Simulation summary

Cr1 Mn2 Ta2 Ti1 (#12) by DFT-r2SCAN (remark: doubtful) → wavenumber of the lowest-lying optical phonon at the Brillouin zone centre (negative if imaginary) 130.1 1/cm
Li3 Lu2 Pt3 Sc1 Si3 (#44) by DFT-HSE06 (remark: doubtful) → electron band mass 0.45 m₀